formula, method, result
(121) twin boundary in m-HfO2, DFT-r2SCAN, distance of closest approach between Hf atoms 2.94 angstrom; smallest Hf-O interatomic separation 1.97 angstrom; distance of closest approach between O atoms 2.44 angstrom
Σ83 (735)[11-2] symmetric tilt grain boundary in rock-salt HfN, DFT-r2SCAN, minimum Hf-Hf internuclear distance 2.96 angstrom; shortest Hf-N contact 2.06 angstrom; minimum N-N internuclear distance 2.68 angstrom